According to HSE06 on r2SCAN geometries, an O atom (bonded to 3 Ga; 3.12 Å from the defect) at an O vacancy (charge 0; the missing O was bonded to 3 Ga and 1 Zn; nearest metals Ga at 1.6 Å, Ga at 1.8 Å, Ga at 2.1 Å, Zn at 2.7 Å and Ga at 3.5 Å) in gallium zinc oxide (amorphous, 5 Ga per 1 Zn) (remark: such values missed their lab check; a learned potential made the glass) has a nuclear quadrupole coupling constant C_Q of ¹⁷O of 5.59 MHz.
At the HISS level, P on Si's site in Si2N2O (Cmc21) (net spin 1 μB at charge 0 and 0 μB at charge -1) (remark: one charge is never the lowest (negative U); it has rearranged away from the named sites) shows a configuration-coordinate difference ΔQ between the q = 0 and q = -1 equilibrium geometries of 6.86 amu^½ Å and a largest shift in atomic position between the relaxed 0 and -1 charge states of 1.02 angstrom.